Simulation summary

Crystal & Case & Functional & Remark & D(0 K) [eV] \\
\hline
gas-phase elimination of an atomic hydrogen anion from CF3CHF⁻ to leave CF3CF & parent molecule: 1,2,2,2-tetrafluoroethyl radical & ωB97M-V//ωB97X-D3(BJ) & not checked against measurements & 4.80 \\
gas-phase elimination of an atomic chlorine anion from PbOCl⁻ to leave PbO & - & ωB97M-V//ωB97X-D3(BJ) & not checked against measurements; unsure, as CCSD(T) disagrees & 1.44 \\
gas-phase dissociation VO(OiPr)3⁺ → VO(OiPr)2 + OiPr⁺ (rearranged) & - & ωB97M-V//ωB97X-D3(BJ) & not checked against measurements & 0.05 \\
bond cleavage in gaseous HOI⁻ yielding IO⁻ and a neutral H atom & - & ωB97M-V//ωB97X-D3(BJ) & not checked against measurements & 3.45 \\
the gas-phase dissociation SnH2(NH2)⁻ → SnH2 + NH2⁻ & - & ωB97M-V//ωB97X-D3(BJ) & not checked against measurements & 3.18 \\
the gas-phase dissociation GeH2(iBu)⁻ → GeH(iBu) + H⁻ & - & ωB97M-V//ωB97X-D3(BJ) & not checked against measurements & 3.06 \\
dissociation of gaseous SiCl3(SH)⁺ into SiCl2(SH) and Cl⁺ & - & ωB97M-V//ωB97X-D3(BJ) & not checked against measurements & 7.68 \\
gas-phase dissociation SiCpMe2⁺ → SiCpMe⁺ + CH3 & - & ωB97M-V//ωB97X-D3(BJ) & not checked against measurements & 3.78 \\
gas-phase dissociation FeCpCl(CO)⁻ → FeCp(CO) + Cl⁻ & - & ωB97M-V//ωB97X-D3(BJ) & not checked against measurements; a ground state's spin is unsure & 1.53 \\
the gas-phase dissociation HfCl3(O2CH)⁺ → HfCl2(O2CH) + Cl⁺ & - & ωB97M-V//ωB97X-D3(BJ) & not checked against measurements & 7.56 \\
the gas-phase dissociation Ge(O)H2⁺ → GeH2 + O⁺ & - & ωB97M-V//ωB97X-D3(BJ) & not checked against measurements; the ion is at best metastable & 8.46 \\
the gas-phase dissociation InH3(C2H4)⁺ (rearranged) → InH2(C2H4) + H⁺ & - & ωB97M-V//ωB97X-D3(BJ) & not checked against measurements & 8.95 \\
the gas-phase dissociation ZrMeCl2⁻ → ZrCl2 + CH3⁻ & - & ωB97M-V//ωB97X-D3(BJ) & not checked against measurements; a ground state's spin is unsure & 4.21 \\
gas-phase dissociation CH2NMe2⁺ → NMe2⁺ + CH2 & parent molecule: dimethylaminomethyl radical & ωB97M-V//ωB97X-D3(BJ) & not checked against measurements; a ground state's spin is unsure; the ion is taken intact, though it has a lower isomer & 7.44 \\
gas-phase elimination of an atomic chlorine anion from BClI2⁻ to leave BI2 & - & ωB97M-V//ωB97X-D3(BJ) & not checked against measurements & 2.48 \\
the gas-phase dissociation TaCl4(OEt)⁺ → TaCl4 + OEt⁺ (rearranged) & - & ωB97M-V//ωB97X-D3(BJ) & not checked against measurements & 0.53 \\